Relaxed structures from a DFT study of WCl adsorbed on Si-terminated tetragonal WSi2(112) precovered with 12.1 Si per nm²

They can include metastable forms and reference structures, such as a clean host or a free molecule. Learned potentials proposed many of the starting structures, and made any amorphous part.

A slab (ClSi75W25), relaxed in rev-vdW-DF2 with the first 48 atoms held:
101
Lattice="12.8777 0 0 -3.2607 9.6582 0 0 0 25" pbc="T T F"
Si 3.079 3.092 6
Si 9.518 3.092 6
Si -0.154 6.311 6
Si 6.285 6.311 6
Si 3.051 9.531 6
Si 9.49 9.531 6
Si 5.51 2.3 6.67
Si 11.949 2.3 6.67
Si 2.276 5.519 6.67
Si 8.715 5.519 6.67
Si -0.957 8.739 6.67
Si 5.482 8.739 6.67
W 1.479 1.485 7.322
W 7.918 1.485 7.322
W 4.685 4.705 7.322
W 11.124 4.705 7.322
W 1.451 7.924 7.322
W 7.89 7.924 7.322
Si 3.887 0.671 7.973
Si 10.326 0.671 7.973
Si 0.654 3.89 7.973
Si 7.093 3.89 7.973
Si 3.86 7.109 7.973
Si 10.299 7.109 7.973
Si 3.085 3.098 8.643
Si 9.524 3.098 8.643
Si -0.148 6.317 8.643
Si 6.29 6.317 8.643
Si 3.057 9.537 8.643
Si 9.496 9.537 8.643
W 5.493 2.283 9.294
W 11.932 2.283 9.294
W 2.26 5.503 9.294
W 8.699 5.503 9.294
W -0.973 8.722 9.294
W 5.465 8.722 9.294
Si 1.462 1.468 9.946
Si 7.901 1.468 9.946
Si 4.668 4.688 9.946
Si 11.107 4.688 9.946
Si 1.435 7.907 9.946
Si 7.874 7.907 9.946
Si 3.893 0.676 10.616
Si 10.332 0.676 10.616
Si 0.66 3.896 10.616
Si 7.099 3.896 10.616
Si 3.866 7.115 10.616
Si 10.304 7.115 10.616
W 3.073 3.12 11.297
W 9.516 3.085 11.307
W -0.162 6.303 11.284
W 6.297 6.307 11.281
W 3.042 9.516 11.341
W 9.49 9.539 11.285
Si 5.471 2.302 11.923
Si 11.939 2.274 11.936
Si 2.27 5.514 11.947
Si 8.693 5.515 11.897
Si -0.964 8.734 11.875
Si 5.473 8.694 11.951
Si 1.479 1.507 12.627
Si 7.914 1.471 12.643
Si 4.677 4.71 12.643
Si 7.888 7.923 12.644
Si 11.115 4.695 12.662
Si 1.431 7.897 12.657
W 3.884 0.713 13.205
W 10.331 0.673 13.24
W 0.648 3.911 13.222
W 7.117 3.895 13.216
W 10.305 7.124 13.19
W 3.893 7.098 13.257
Si 3.102 3.04 13.907
Si 9.454 3.024 13.9
Si -0.228 6.303 13.947
Si 6.355 6.291 13.87
Si 9.521 9.517 13.863
Si 2.976 9.447 14.011
Si -0.925 8.677 14.438
Si 8.998 5.348 14.544
Si 5.819 2.131 14.566
Si 11.735 2.6 14.633
Si 2.078 5.696 14.648
Si 5.311 9.01 14.646
W 1.278 8.026 15.242
Si 1.262 3.203 15.605
Si 4.676 6.343 15.631
Si 7.848 9.603 15.626
Si 6.553 4.393 15.716
Si 9.829 7.531 15.696
Si 3.681 0.905 15.762
Si 0.929 0.796 16.072
Si 3.824 4.037 16.108
Si 7.182 7.23 16.07
Si 8.643 5.584 16.93
Si -1.016 8.599 16.913
Si 11.821 1.827 16.983
Si 5.332 2.381 16.971
Si 1.837 5.037 17.027
Si 5.242 8.309 16.994
Cl 2.456 8.445 17.324

A slab (ClSi75W25), relaxed in rev-vdW-DF2 with the first 48 atoms held:
101
Lattice="12.8777 0 0 -3.2607 9.6582 0 0 0 25" pbc="T T F"
Si 3.079 3.092 6
Si 9.518 3.092 6
Si -0.154 6.311 6
Si 6.285 6.311 6
Si 3.051 9.531 6
Si 9.49 9.531 6
Si 5.51 2.3 6.67
Si 11.949 2.3 6.67
Si 2.276 5.519 6.67
Si 8.715 5.519 6.67
Si -0.957 8.739 6.67
Si 5.482 8.739 6.67
W 1.479 1.485 7.322
W 7.918 1.485 7.322
W 4.685 4.705 7.322
W 11.124 4.705 7.322
W 1.451 7.924 7.322
W 7.89 7.924 7.322
Si 3.887 0.671 7.973
Si 10.326 0.671 7.973
Si 0.654 3.89 7.973
Si 7.093 3.89 7.973
Si 3.86 7.109 7.973
Si 10.299 7.109 7.973
Si 3.085 3.098 8.643
Si 9.524 3.098 8.643
Si -0.148 6.317 8.643
Si 6.29 6.317 8.643
Si 3.057 9.537 8.643
Si 9.496 9.537 8.643
W 5.493 2.283 9.294
W 11.932 2.283 9.294
W 2.26 5.503 9.294
W 8.699 5.503 9.294
W -0.973 8.722 9.294
W 5.465 8.722 9.294
Si 1.462 1.468 9.946
Si 7.901 1.468 9.946
Si 4.668 4.688 9.946
Si 11.107 4.688 9.946
Si 1.435 7.907 9.946
Si 7.874 7.907 9.946
Si 3.893 0.676 10.616
Si 10.332 0.676 10.616
Si 0.66 3.896 10.616
Si 7.099 3.896 10.616
Si 3.866 7.115 10.616
Si 10.304 7.115 10.616
W 3.075 3.103 11.281
W 9.511 3.089 11.299
W -0.16 6.305 11.279
W 6.304 6.308 11.282
W 3.037 9.522 11.348
W 9.498 9.534 11.298
Si 11.946 2.271 11.905
Si 2.264 5.524 11.877
Si 8.688 5.517 11.927
Si -0.965 8.73 11.948
Si 5.487 8.702 11.923
Si 5.466 2.288 11.951
Si 7.906 1.484 12.646
Si 4.69 4.712 12.645
Si 11.12 4.692 12.644
Si 7.899 7.904 12.641
Si 1.482 1.481 12.652
Si 1.421 7.908 12.661
W 10.355 0.686 13.214
W 0.649 3.901 13.196
W 7.109 3.897 13.225
W 3.891 7.128 13.205
W 10.316 7.104 13.206
W 3.87 0.704 13.272
Si 9.47 3.001 13.885
Si 3.057 3.143 13.854
Si 6.211 6.348 13.887
Si 9.506 9.536 13.905
Si -0.168 6.247 13.954
Si 2.966 9.487 14.031
Si 2.237 5.526 14.438
Si 5.738 2.194 14.636
Si 11.827 2.536 14.557
Si 9.091 5.25 14.591
Si 5.31 9.079 14.567
Si -0.822 8.576 14.651
W 1.546 7.764 15.247
Si 6.58 4.608 15.633
Si 9.474 7.648 15.59
Si 10.895 0.091 15.69
Si 3.076 1.6 15.662
Si 1.171 3.384 15.699
Si 4.015 7.021 15.785
Si 4.101 4.45 16.144
Si 7.104 7.125 16.056
Si 0.899 0.57 16.188
Si 12.121 2.142 16.931
Si 2.1 5.583 16.898
Si 4.992 2.364 16.969
Si 8.461 5.342 16.967
Si -1.519 8.157 17.011
Si 5.481 8.597 16.986
Cl 1.81 9.063 17.277
